Calculated properties

Crystal & System & Functional & Highest occupied level of the slab's upper half (relative to vacuum) [eV] & Lowest unoccupied level of the slab's upper half (relative to vacuum) [eV] \\
\hline
α-quartz SiO2(10-10) with 7.6 vicinal silanols per nm², after adsorbing 4.6 HCl per nm² & simulation cell with a 1.31 nm² cross-section parallel to the surface & HSE06//r²SCAN+rVV10 & -9.16 & -1.59 \\